## InAl3AsPSb2 (Pmm2)
hybrid DFT (HSE06) results
remark: doubtful: it includes the strain energy of another functional's geometry
mixing energy relative to InAl3As2Sb2 and InAl3P2Sb2 in the Pmm2 structure: -0.970 meV/atom

## wurtzite magnesium monoxide, (11-20) slab, 6.6 Å film
r2SCAN+D4 results
E_vac − E_VBM: 5.9 eV
observed: MgO (Fm-3m): ionisation energy 6.7 eV (MIES)

## ceria (CeO2) (Fm-3m), (111) surface, 6.2 Å film
PBE+D3 results
remark: doubtful: it includes the strain energy of another functional's geometry
surface energy σ: 0.9 J/m²
observed: CeO2 (Fm-3m): mean surface energy 0.86 J/m² (surface enthalpy, hydrated surface, averaged over facets, calorimetry on nanoparticles)

## Si3GeSn2 (P3m1), (11-20) surface, 4.2 Å film, hydrogen-capped
DFT (LDA) results
conduction band minimum below the vacuum level: 3.1 eV

## SbAs4 (C2/m), neutral Sb vacancy, 30-atom cell, Sb-rich
DFT-PBEsol results
remark: doubtful: it includes the strain energy of another functional's geometry
E_form: 1.3 eV

## SnPbS2 (#38), (010) slab, 6.2 Å film
HSE06@PBE results
conduction band minimum below the vacuum level: 3.8 eV

## AlGa2In2P5 (#160), (11-20) slab, 7.9 Å film
DFT-PBEsol results
mean NN distance: 2.372 Å
geometric slab thickness excluding atomic radii: 6.792 Å
shortest nearest-neighbor distance: 2.323 Å

## WGeSi (#8), Al(Ge) defect (site 2 of 5), 1 in 15
DFT (r2SCAN) results
average DOS within approximately ±0.4 eV of the Fermi level: 0.166 states/eV per atom

## lutetium(III) fluoride (#164), (10-10) slab, 13.4 Å film
revPBE results
conduction band minimum below the vacuum level: 1.4 eV

## CaPd2Si2 (I4/mmm)
DFT (LDA) results
average DOS within approximately ±0.2 eV of the Fermi level: 0.510 states/eV per atom

## Hf2SSe2Te (#6), two-dimensional (2D) nanosheet, 4 layers
PBE+D3(BJ) results
mean NN distance: 2.636 Å
geometric thickness (center to center of the outermost atoms): 22.42 Å
average interlayer distance d: 6.309 Å

## WNbS4 (#8), two-dimensional (2D) nanosheet, 1 layer
PBE+D3(BJ) results
formation energy from the elements: -1.0 eV atom⁻¹